r2SCAN+rVV10 run on amorphous SiO2 slab terminated with OH at an areal density of 4.1 nm⁻², etch step (*O)2SiF2 + CHF3(g) → (*O)SiF3 + *OCHF2 (CHF3 breaking the Si-O back bond; once the site has reacted with 1 HF), at the silicon atom that originally has 1.57 and 1.58 Å Si-F bonds and 1.60 and 1.61 Å Si-O bonds, losing the 1.61 Å bond, 1.45 nm² per cell (remark: one patch of a glass that a learned potential made; one site of one small amorphous model; the saddle may be that of another motion; the surface is metastable, as it has a lower form) finished: ΔE_ZPE, adsorbed reactant to TS = -0.05 eV, vibrational zero-point correction to the saddle-point energy relative to the infinitely separated reactants = -0.04 eV
r2SCAN+rVV10 run on Si(111) with one F bonded to every outermost Si atom, etch step ClF3(g) → ClF (near the surface, with no covalent bond to it) + 2 F (together on the site's own Si), with the surface's Si-Si (the named bond) parted (the first reaction of ClF3 near the Si-Si back bond of (*Si)3SiF), lateral cell area of 1.15 nm² (remark: a structure isn't fully relaxed) finished: ZPE(TS) − ZPE(adsorbed state) = -0.05 eV, change in zero-point energy from the separated reactants to the transition state = -0.03 eV
r2SCAN+rVV10 run on chlorine-passivated germanium (110) surface, reaction GeH4(g) + Cl* → H* + GeH3Cl(g) (exchange with a surface group; the two bonds swap partners) at a surface Ge atom, 1.36 nm² slab cell (remark: includes the strain of a crowded layer) finished: change in activation energy on including ZPE, with the adsorbed state as the initial state = -0.01 eV, ZPE contribution to the saddle-point energy relative to the separated reactants = 0.01 eV, zero-point energy correction to the adsorption energy before reaction = 0.02 eV, ΔE_ZPE of the overall reaction, from separated reactants to separated products = 0.02 eV
r2SCAN+rVV10 run on otherwise adsorbate-free Si0.5Ge0.5(001) 2×1 surface, epitaxially strained to Si (−2.0%), reaction PH2* → PH* + H* (decomposition of an adsorbed fragment; the group's H moves to a surface Si atom that is two bonds from its site, and its P atom bonds to a surface Ge atom that is two bonds from its site) at the two atoms of one dimer (Si-PH2 and Si-H), 2.36 nm² slab cell (remark: one random arrangement of the alloy; the reference surface relaxed to a lower form) finished: change in activation barrier due to zero-point energy = -0.11 eV